{"compound": "orthorhombic ZrSbSe(100) slab", "space_group": "#71", "system": "5.6 Å slab", "method": "r²SCAN", "computed VBM–CBM gap [eV]": 0.00}
{"compound": "InGaP2", "space_group": "Pmc21", "system": "(010) surface, 13.9 Å film", "method": "r²SCAN", "electron affinity χ [eV]": 3.87}
{"compound": "tetragonal ordered Sn0.25Ge0.75", "space_group": "#122", "method": "GGA-PBEsol", "average volume per atom [Å³/atom]": 25.6}
{"compound": "hexagonal Sc2SbBi", "space_group": "#194", "method": "SG4", "electronic density of states near the Fermi level (within about 0.4 eV) [states/eV per atom]": 0.306}
{"compound": "WSeTe", "system": "sheet", "method": "mTASK", "WF [eV]": 4.36}
{"compound": "tetragonal NiPdFe(100) slab", "space_group": "#107", "system": "6.5 Å slab", "method": "PBEsol+SOC", "total magnetic moment per atom [μB per atom]": 1.36}
{"compound": "monoclinic WPO5", "space_group": "#15", "method": "WC", "electronic density of states near the Fermi level (within about 0.4 eV) [states/eV per atom]": 0.404}
{"compound": "Zn6Ag3Au2", "system": "(001) film, approximately 10 Å thick, indexed in the ordered unit cell, with Hg on the outermost Au sites", "method": "LDA", "WF [eV]": 4.71}
{"compound": "Pt3Al", "space_group": "P4/mbm", "system": "Mn substituting for Al, 1 in 8", "method": "HSE06", "remark": "doubtful: it includes the strain energy of another functional's geometry", "energy of substitution [eV]": 1.33}
{"compound": "rhombohedral HfSn2SiO6", "space_group": "#146", "system": "neutral Hf antisite on the Si site (Hf_{Si}), 40-site supercell, all Δμ = 0 relative to the elemental phases", "method": "rVV10", "remark": "doubtful", "formation energy [eV]": -2.37}
{"compound": "chalcopyrite CuAlSe2", "space_group": "I-42d", "system": "As substituting for Cu, 1 in 10", "method": "r²SCAN", "lattice constant a [angstrom]": 5.619, "lattice parameter c [angstrom]": 11.14, "ΔV/V (per-atom volumes) [%]": 1.754}
{"compound": "monoclinic TiInTlF6", "space_group": "#8", "method": "HISS", "computed min. direct gap [eV]": 3.945}
{"compound": "AgGaSe2", "space_group": "Pna21", "method": "r2SCAN+SOC", "harmonic average of the effective mass of holes over crystal directions [mₑ]": 0.249}
{"compound": "CrP2", "system": "(100) film, thickness ≈ 7 Å, Mo substituted for the outermost Cr", "method": "HSE06", "WF [eV]": 4.56}
{"compound": "rhombohedral Al12Ni3CuNb8", "space_group": "#166", "method": "PET-OMat-S (machine-learned potential)", "θ_D from elastic constants [K]": 557.6}
{"compound": "BaSrPdAg", "space_group": "F-43m", "system": "Cd substituting for Ag, 1 in 8", "method": "MS-B86bl", "remark": "doubtful: it includes the strain energy of another functional's geometry", "energy of substitution [eV]": 0.09}
{"compound": "orthorhombic InCu2(001) slab", "space_group": "#63", "system": "6.4 Å slab", "method": "HSE06", "remark": "doubtful", "electronic density of states near the Fermi level (within about 0.2 eV) [states/eV per atom]": 0.410}
{"compound": "trigonal Au2Pd2Mo(10-10) slab", "space_group": "#164", "system": "7.2 Å slab", "method": "HSE06", "electronic density of states near the Fermi level (within about 0.2 eV) [states/eV per atom]": 0.491}
{"compound": "monoclinic ordered PbSe0.625Te0.375", "space_group": "#10", "method": "BEEF-vdW", "computed widest band gap in the vicinity of the Fermi level [eV]": 0.424, "computed gap between the highest occupied and lowest unoccupied levels [eV]": 0.424}
{"compound": "trigonal ordered Cd0.5Hg0.5Te", "space_group": "#156", "system": "Au replacing Hg (Au_{Hg}) (site 2 of 2), 1/8 substitution", "method": "GGA-PBEsol", "remark": "doubtful: the moment doesn't fit the electron count, so bands are partly filled on this k-mesh", "net spin magnetic moment per cell [Bohr magnetons]": 0.523, "largest atomic spin magnetic moment [Bohr magnetons]": 0.057}
{"compound": "tetragonal Ag3Pt(100) slab", "space_group": "#139", "system": "4.0 Å slab", "method": "vdW-DF3-opt1", "WF [eV]": 4.96}
{"compound": "HfZrO4", "space_group": "I41/a", "system": "neutral O vacancy, 24-atom cell, from the pure elements", "method": "LDA", "remark": "doubtful: it includes the strain energy of another functional's geometry", "formation energy [eV]": 6.98}
{"compound": "alpha-Bi", "system": "substitutional Ag (Ag_{Bi}), 1/32 substitution", "method": "LAK", "remark": "doubtful: it includes the strain energy of another functional's geometry", "energy of substitution [eV]": 1.60}
{"compound": "Mg6ZnGa", "space_group": "I4/mmm", "system": "Tl substituting for Ga, 1 in 5", "method": "r²SCAN", "remark": "doubtful: the k-mesh, or the interpolation on it, may be too coarse", "lattice constant a [angstrom]": 4.593, "lattice parameter c [angstrom]": 15.69, "average bond length at the dopant site (12 nearest neighbors) [angstrom]": 3.067}